non-crystalline HfO$_{2}$ with 6.7 surface OH groups per square nanometer, diethylzinc adsorbed on a full inhibitor layer of butanethiol (bound by BuSH + OH* → C4H9S* + H2O; 3.3 per nm²), less one molecule per cell,, supercell area of 1.19 nm² by transition-state theory on r2SCAN+rVV10 (remark: not checked against measurements; one patch of a glass that a learned potential made; with estimated vibrations) -> Arrhenius E$_{a}$ for molecular desorption at 250 °C 0.65 eV, log10 of the frequency factor for molecular desorption in s⁻¹ at 250 °C 17.0, decadic logarithm of the molecular desorption rate constant in s⁻¹ at 150 °C 9.2, decadic logarithm of the molecular desorption rate constant in s⁻¹ at 250 °C 10.7, decadic logarithm of the molecular desorption rate constant in s⁻¹ at 350 °C 11.7